monoclinic S₂Se₄Sn₂Zr in No. 12, P = 2 GPa
functional: r2SCAN+D3(BJ)
lowest zone-center optical phonon frequency (negative if imaginary): 34.66 cm⁻¹

monoclinic AgBi₃O₆ in No. 10, in the unit cell of CuBi₃O₆
functional: r2SCAN meta-GGA
lowest zone-center optical phonon frequency (negative if imaginary): 48.77 cm⁻¹

cubic KNaTe in No. 216
functional: GGA-PBEsol
lowest zone-center optical phonon frequency (negative if imaginary): 110.9 cm⁻¹
mean high-frequency relative permittivity: 3.967
static refractive index n(0) averaged over directions: 1.992
optical anisotropy Δn (n_e − n_o): 0.000

hexagonal BCa₃O₃Sb in No. 194
functional: r2SCAN+D4
lowest zone-center optical phonon frequency (negative if imaginary): 75.41 cm⁻¹
mean high-frequency relative permittivity: 4.986
static refractive index n(0) averaged over directions: 2.233
optical anisotropy Δn (n_e − n_o): -0.110

rhombohedral As₄B₄InN in No. 160
functional: MACE-MPA-0 (machine-learned potential)
lowest zone-center optical phonon frequency (negative if imaginary): 43.71 cm⁻¹

tetragonal CoIn₂ in No. 140
functional: r2SCAN meta-GGA
remark: doubtful
lowest zone-center optical phonon frequency (negative if imaginary): 25.62 cm⁻¹

rhombohedral Cl₆Na₂PbSn in No. 146, under uniaxial strain of -3% in the [0001] direction, other dimensions fixed
functional: GGA-PBEsol
lowest zone-center optical phonon frequency (negative if imaginary): 52.12 cm⁻¹
mean high-frequency relative permittivity: 3.831
static refractive index n(0) averaged over directions: 1.957
optical anisotropy Δn (n_e − n_o): -0.019

Sc2RuPt in P4/mmm, +2% biaxial strain in the (100) plane
functional: PET-OMAD-S (machine-learned potential)
lowest zone-center optical phonon frequency (negative if imaginary): 114.3 cm⁻¹